| Compound | Space group | System | Theory | Remark | Energy relative to the R3m order with 0% unlike pairs [meV/atom] |
|---|---|---|---|---|---|
| rhombohedral Mg2HgZn2Te5 | R3m | R3m chemical order, 25% hetero-pairs | vdW-DF-C09 | doubtful: it includes the strain energy of another functional's geometry | -0.518 |